DFT results

When Ru_i in tausonite (SrTiO3) (best-case growth conditions for incorporation, μ_Ru = 0 eV with the elemental standard state as zero) is calculated with r2SCAN with HSE06 band edges (remark: a lower state may be missing; not checked against measurements), the formation energy E_f of the defect with charge +4 for a Fermi level at the top of the valence band is -2.19 eV, the formation energy E_f of the defect with charge +3 for a Fermi level at the top of the valence band is -1.29 eV, the formation energy E_f of the defect with charge +2 for a Fermi level at the top of the valence band is 0.76 eV, the formation energy E_f of the defect with charge +1 for a Fermi level at the top of the valence band is 2.77 eV, the formation energy E_f of the defect with charge 0 for a Fermi level at the top of the valence band is 5.28 eV and the E_form (EF at midgap) is 3.71 eV.
We ran r2SCAN+rVV10 with HSE06 band edges on Si_P in In4AsP3 [P-43m] (ordered alloy, under the most favorable growth conditions for the defect, Δμ_Si = 0 eV and Δμ_P = -0.7 eV relative to the elemental phases) (remark: not checked against measurements) and found that its formation energy E_f of the defect with charge -1 for a Fermi level at the top of the valence band is 1.60 eV and its E_form (EF at midgap) is 1.03 eV.
When Re at the Sn position in alpha-SnO [#129] (in the growth that favours it most, with chemical potentials relative to the elements of 0 eV for Re and 0 eV for Sn) is calculated with r2SCAN+rVV10 with HSE06 band edges (remark: an unsure finite-size correction; the defect may not keep this charge in a larger cell; not checked against measurements), the formation energy E_f of the defect with charge +2 for a Fermi level at the top of the valence band is 4.05 eV.
We ran r2SCAN with HSE06 band edges on K_Si in 3C-SiC (growth conditions chosen to minimise the dopant's formation energy, chemical potentials of 0 eV (K) and -0.53 eV (Si) referenced to the elements) (remark: not converged with the cell's size; the defect may not keep this charge in a larger cell; not checked against measurements) and found that its formation energy E_f of the defect with charge +2 for a Fermi level at the top of the valence band is 8.25 eV.
We ran r2SCAN with HSE06 band edges + a polaron self-interaction correction on Mg on In's site in InAl7N8 [Cm] (an ordered alloy, with chemical potentials relative to the elements of -1.4 eV for Mg and 0 eV for In) (remark: not checked against measurements) and found that its formation energy E_f of the defect with charge 0 for a Fermi level at the top of the valence band is 1.23 eV.
When Ir_Zr in monoclinic ZrO2 [P2_1/c] (chemical potentials referenced to the elemental phases) is calculated with HSE06 (remark: a hybrid suits this metal reservoir poorly; not checked against measurements), the formation energy E_f of the defect with charge -1 for a Fermi level at the top of the valence band is 12.71 eV and the formation energy E_f of the defect with charge -3 for a Fermi level at the top of the valence band is 21.15 eV.
When Pd_W in tungstenite (WS2) [P6_3/mmc] (growth conditions chosen to minimise the dopant's formation energy, chemical potentials of -0.85 eV (Pd) and -2.56 eV (W) referenced to the elements) is calculated with r2SCAN+rVV10 with HSE06 band edges (remark: not checked against measurements), the formation energy E_f of the defect with charge +1 for a Fermi level at the top of the valence band is 3.14 eV, the formation energy E_f of the defect with charge 0 for a Fermi level at the top of the valence band is 3.23 eV, the formation energy E_f of the defect with charge -1 for a Fermi level at the top of the valence band is 3.96 eV, the formation energy E_f of the defect with charge -2 for a Fermi level at the top of the valence band is 5.36 eV and the E_form (EF at midgap) is 3.17 eV.
When Mg_Cd in greenockite (CdS) (growth conditions chosen to minimise the dopant's formation energy, chemical potentials of -1.83 eV (Mg) and 0 eV (Cd) referenced to the elements) is calculated with r2SCAN+rVV10 with HSE06 band edges (remark: not checked against measurements), the formation energy E_f of the defect with charge +2 for a Fermi level at the top of the valence band is 0.88 eV, the formation energy E_f of the defect with charge 0 for a Fermi level at the top of the valence band is 0.12 eV and the E_form (EF at midgap) is 0.12 eV.